Q: What does DFT (r2SCAN) give for the Σ5 [001] asymmetric tilt CSL boundary joining the (110) and (7-10) planes in fcc rhodium?
A: The radius of the largest sphere that contains no nucleus is 2.19 Å.

Task: estimate the r2SCAN+rVV10//rev-vdW-DF2 result for Co(tmeda)Cl adsorbed on Co/Si-terminated CoSi(100) (tmeda: tetramethylethylenediamine) (remark: the same calculation in rev-vdW-DF2 missed its lab check; the slab's lower magnetic state isn't used).
Answer: formation energy E_f with respect to solid cobalt and gaseous CH4, NH3, HCl and H2 3.35 eV